Task: estimate the r²SCAN result for Zr2Rh5Ga(201) surface in Pbam.
Answer: surface energy 2.14 J/m²

Task: estimate the r²SCAN result for CePd2Al2(103) surface in P4/nmm.
Answer: surface energy 1.28 J/m²